Calculated properties

Task: estimate the HSE06 ΔSCF on r²SCAN+rVV10 geometries result for a C atom (in C6H6N; bonded to H and 2 C; one of 5 alike) of the adsorbed product of the step OH* + aniline → NHPh* + H2O on a-SiO$_{2}$ (4.1 OH/nm²) (adsorbed at a surface density of 0.69 × 10¹⁴ per cm²) (remark: not checked against measurements; one small patch, and a learned potential made the glass; the surface is metastable, as it has a lower form; the product may have lower forms).
Answer: core-level C 1s binding-energy shift (relative to C bonded to H and 2 C in gaseous aniline, 1.39 and 1.40 Å from its heavy neighbours) 0.13 eV

Q: What does PBEsol ΔSCF on r²SCAN+rVV10 geometries give for a C atom (bonded to 2 H, C and Zn) of intact adsorbed ZnEt2 on Mo(110), with half a layer of O in threefold hollows (2×1) (coverage 0.89 per nm²) (remark: not checked against measurements; at best metastable, as a reacted form is lower)?
A: The core-level C 1s binding-energy shift (relative to C bonded to 2 H, C and Zn in gaseous ZnEt2, after adding the adsorbate-free surface's work function) is -1.31 eV.